DFT results

We ran HSE06 on GaLa2Pt [P4/mmm, no. 123] (remark: doubtful: it includes the strain energy of another functional's geometry) and found that its E_form is -0.88 eV atom⁻¹.

When Bi2MgNa2Sr [P-4m2, no. 115] is calculated with HSE06, the E_form is -0.53 eV atom⁻¹.

We ran HSE06 on HNa2SbSr [P4/mmm, no. 123] (remark: doubtful: it includes the strain energy of another functional's geometry) and found that its E_form is -0.64 eV atom⁻¹.

We ran PBEsol on O3SbSc [R3m, no. 160] and found that its E_form is -2.43 eV atom⁻¹.

When MoIrZn [P4mm] is calculated with PBEsol, the E_form is -0.20 eV atom⁻¹.

We ran LDA on CsGeH3 [R3m] and found that its E_form is -0.35 eV atom⁻¹.

When ordered MgNbI0.5Br3.5 [Cm, no. 8] is calculated with r2SCAN (remark: doubtful: it includes the strain energy of another functional's geometry), the E_form is -1.24 eV atom⁻¹.

When Ti2HfN3 [Immm] is calculated with r2SCAN, the E_form is -1.91 eV atom⁻¹.